Simulation summary

| Formula | Symmetry | Theory | Remark | Magnetic moment per atom [μ_B/atom] | measured |
|---|---|---|---|---|---|
| Ce-Fe-Al compound Ce3Fe2Al13 | P-4m2, No. 115 | DFT (r2SCAN) | the magnetic order is undecided | 0.0 | - |
| strontium gold germanide SrAu2Ge2 | P4/nmm, No. 129 | DFT (r2SCAN) | - | 0.0 | - |
| mercury manganese telluride HgMn3Te4 | I-42m, No. 121 | r²SCAN+rVV10 | - | 0.0 | - |
| Ba-Pb compound BaPb5 | P6/mmm, No. 191 | r²SCAN+rVV10 | - | 0.0 | - |
| iron carbide Fe2C | P42/mnm, No. 136 | DFT (PBE) | - | 1.0 | Fe2C (ε): saturation moment per atom 1.15 μB |
| nickel manganese oxide Ni4MnO5 | R-3m, No. 166 | r²SCAN+U | - | 0.0 | - |
| U2ON2 | P3m1 | DFT (r2SCAN) | - | 0.8 | - |
| zirconium copper germanide ZrCuGe | Pnma, No. 62 | DFT (PBE) | - | 0.0 | - |